Calculated properties

Crystal	Symmetry	Case	Theory	Remark	Result
LaPdGe2	-	(001) film, about 9 Å thick	HSE	-	computed band gap 0.0 eV
AgAlCu$_{2}$	No. 59	(100) surface plane, 6.4 Å thick	HSEsol	-	work function 4.8 eV
Cu$_{2}$Se$_{5}$Sr$_{2}$Zr	No. 12	-	r²SCAN	-	lattice constant a 13.59 Å; lattice constant b 4.042 Å; lattice constant c 9.512 Å
CaLa2Te3	P-3m1	(10-10) surface, 7.8 Å film	r²SCAN	-	density of states within about 0.2 eV of the Fermi level 0.998 states/eV per atom
Mo$_{2}$S$_{8}$TaV	No. 187	neutral vacancy on the sulfur sublattice (v$_{\mathrm{S}}$) (site 1 of 4), 36 atoms/cell	PBEsol+DMFT	-	largest lasting moment of a d shell in the paramagnet 0.566 μB; largest instantaneous moment of a d shell 1.840 μB
S$_{8}$Zr$_{5}$	No. 166	-	r²SCAN+D3(BJ)	-	density of states within about 0.4 eV of the Fermi level 0.353 states/eV per atom
In5P2Sb3	Imm2	-	SCAN+rVV10	doubtful: it includes the strain energy of another functional's geometry	energy of formation -0.2 eV per atom
Cu$_{5}$Rh	No. 155	(10$\bar{1}$0) surface plane, 3.8 Å thick	r²SCAN	-	mean distance to the nearest neighbour 2.432 Å; distance between the film's outermost nuclei 2.472 Å; shortest distance between two atoms 2.362 Å
Ge$_{2}$Ni$_{2}$PtRh	No. 99	-	MACE-MPA-0 (machine-learned potential)	-	bulk modulus 178 GPa
cubic perovskite BaMoO$_{3}$	No. 221	-	HSE	-	computed band gap 0.0 eV
O$_{3}$SiV	No. 15	(001) surface plane, 5.0 Å thick	r²SCAN	not the ground state	mean distance to the nearest neighbour 1.705 Å; distance between the film's outermost nuclei 3.402 Å; shortest distance between two atoms 1.589 Å
AlCaCu	No. 62	(100) surface plane, 3.5 Å thick	r²SCAN	doubtful	density of states within about 0.2 eV of the Fermi level 0.547 states/eV per atom
Mg$_{2}$Pd$_{3}$Sb	-	(11$\bar{2}$0) surface slab, around 9 Å in thickness, indices relative to the ordered structure's axes, outermost Mg exchanged for Ca	GGA-PBEsol	-	mean distance to the nearest neighbour 2.696 Å; height between the outermost atoms 7.756 Å; distance from a replaced site to the nearest atom of the rest of the film 2.859 Å
GeRu$_{2}$Si	No. 225	-	PET-OMat-S (machine-learned potential)	-	bulk modulus 226 GPa
AsS$_{2}$Sc$_{4}$Si	No. 10	neutral vacancy on the arsenic sublattice (V$_{\mathrm{As}}$), 32-atom supercell, referenced to the pure elements	PET-OMat-S (machine-learned potential)	-	defect formation energy 3.0 eV
Ge$_{3}$SiTi$_{2}$	No. 6	-	GGA-PBEsol	-	elastic Debye temperature 507.0 K
Au$_{3}$CuNi$_{2}$Sn$_{6}$	No. 164	neutral vacancy on the tin sublattice (V$_{\mathrm{Sn}}$) (site 1 of 3), 36-atom supercell, referenced to the pure elements	r²SCAN	-	defect formation energy 1.3 eV
AlCu$_{3}$Sc$_{2}$	No. 194	neutral aluminum on the scandium site (Al$_{\mathrm{Sc}}$), 36 atoms/cell	r²SCAN+rVV10	-	density of states within about 0.4 eV of the Fermi level 0.607 states/eV per atom
AuBiIn$_{4}$Ni$_{6}$	No. 187	-	HSE	-	density of states within about 0.4 eV of the Fermi level 0.353 states/eV per atom
Au$_{2}$PdTi	No. 59	-	HSE	doubtful: it includes the strain energy of another functional's geometry	energy of formation -0.5 eV per atom
Al$_{2}$AsP	No. 123	-	rSCAN	-	volume 17 Å³ per atom
HISr	-	selenium replacing iodine (Se$_{\mathrm{I}}$) in a sheet, site fraction 1/8	GGA-PBEsol	-	computed widest gap near the Fermi level 2.993 eV; computed gap between filled and empty levels 0.367 eV
Rh5Pt2	I4/mmm	(001) surface, 13.4 Å film	SevenNet-0 (machine-learned potential)	-	surface energy 1.4 J/m²
Ba$_{3}$O$_{9}$SrTa$_{2}$	No. 164	cesium replacing barium (Cs$_{\mathrm{Ba}}$) (12-fold site), with 11.1% cesium	r²SCAN+D3(BJ)	-	net spin moment of the cell 1 μB; largest spin moment on one atom 0.115 μB